Simulation summary

formula & space group & system & functional & remark & result \\
\hline
the aqueous cleavage of the Si-Si bond of SiH2-SiH2 in the ring SiH2(SiH2)5 (a cluster model of amorphous silicon) by HF & - & 3 further explicit waters, etchant at 1 mol/L, associative path & B3LYP-D4/C-PCM & this method missed its lab check & free energy difference at 25 °C between the two points that fix the ωB97M-V barrier (upper minus lower) 120.1 kJ mol⁻¹ \\
clean Al(111) surface & - & Si atom (in Cl5Si2; bonded to 3 Cl and Si) of reacted Si2Cl6 (split into Cl5Si2 (on Al) and Cl (on Al)), areal coverage of 0.91 per square nanometer & r2SCAN ΔSCF on r2SCAN+rVV10 geometries & not checked against measurements; other products may be lower & initial-state contribution to the Si 2p3/2 core-level shift relative to Si bonded to 3 Cl and Si in gas-phase Si$_{2}$Cl$_{6}$ (work function of the adsorbate-free surface added) -0.84 eV \\
amorphous hydrogenated silicon carbide (a-SiC:H) containing 42 at.% hydrogen (Si$_{40}$C$_{44}$H$_{60}$ model) & - & reaction Si-Si + H2S → Si-SH + H-Si of one molecule with one Si-Si bond, at one 2.21 Å bond picked for a low transition state, with the attacked Si bonded to 1 H, 2 C and 1 Si, and the leaving Si to 3 C and 1 Si at angles of 88°, 100° and 115° to the bond & transition-state theory on r2SCAN+rVV10 & not checked against measurements; the glass is a bond-switching model; other bonds change too; may be several orders of magnitude too high; the attacked bond doesn't fully break; no tunnelling or back reaction & intrinsic rate constant at 25 °C with the molecule in place at the bond (log10 of the value in s⁻¹) -3.9; log₁₀ of the pseudo-first-order rate constant per bond in s⁻¹, in equilibrium with gas at 1 bar and 25 °C -13.9 \\
monoclinic indium gallium zinc oxide & P2/m, #10 & (Hf$_{\mathrm{In}}$ + V$_{\mathrm{Ga}}$) complex, ordered cation sublattice, on the In site of 6 O neighbours (2.19 Å mean bond length), net spin 0 μB at +2, 1 μB at +1, in metastable states at +2 and +1 & HSE06 & the same atoms are lower as another defect; the spin is unsure; may be a broken-symmetry spin state; the carrier's state changes on the way, so the curve is extrapolated; the carrier changes its orbital on the way; from an extrapolated curve; such barriers missed their lab check, and real ones can be far lower & classical electron-capture energy barrier from the crossing of the configuration-coordinate curves, initial charge +2 0.23 eV \\
an O vacancy near the interface of SiO2 on the polar faces of GaN & - & 1.4 Å into the amorphous SiO2 from interface 2, the N face, (000-1), of GaN against SiO2 & HISS & one site in one model; shallow levels aren't counted; includes a wider rearrangement of the stack & q(E$_{F}$ = E$_{VBM}$), GaN 2 e; thermodynamically stable charge state at E$_{F}$ = E$_{CBM}$ in GaN 0.00 e \\
diamond cubic elemental silicon & Fd$\bar{3}$m, #227 & (Ge$_{\mathrm{Si}}$ + Se$_{\mathrm{Si}}$) complex, charge +1, spin 1/2, about C3v symmetry, nucleus: Ge with 3 Si at 2.37 to 2.38 Å and 1 Se at 2.66 Å, part of the defect and with the most spin & PBEsol on HSE06 geometries & probably depends on the cell's size & ∫(ρ↑ − ρ↓) dV over the atom's Voronoi cell 0.108 electrons \\
Mg/Ir(100), single adatom at a close-packed step & - & - & transition-state theory on r2SCAN+rVV10 & this method missed its lab check on barriers & single-path rate of terrace migration by hopping at 25 °C 44 s⁻¹; single-path rate of terrace migration by hopping at 100 °C 7300 s⁻¹; single-path rate of terrace migration by hopping at 250 °C 2.5e+06 s⁻¹; single-path rate of terrace migration by hopping at 400 °C 6.5e+07 s⁻¹ \\
amorphous In-Ga-Zn oxide (In:Ga:Zn = 1:4:1) & - & O atom (bonded to 1 In and 3 Ga; 2.77 Å from the defect) at an O vacancy holding two H (charge 0; as two H on metals; the missing O was bonded to 3 Ga and 1 Zn; nearest metals Ga at 1.7 Å, Ga at 2.0 Å, Ga at 2.4 Å, Zn at 2.7 Å and Ga at 3.5 Å) & r2SCAN & such values missed their lab check; a learned potential made the glass & C_Q(¹⁷O) 3.38 MHz; η$_{Q}$ 0.69 \\